## Rh2FeGa [Cmcm]
DFT (r2SCAN) results
remark: the magnetic order is undecided
net magnetization: 1.08 μ_B/atom

## TaMnAl [Imma]
DFT (r2SCAN) results
largest atomic magnetic moment: 2.92 Bohr magnetons
saturation magnetisation μ_0M_s: 0.00 T
magnitude of the spin polarisation P at the Fermi energy: 0.00 %
magnetic energy difference ΔE = E_other − EFM (lowest-energy other order): -138 meV per magnetic atom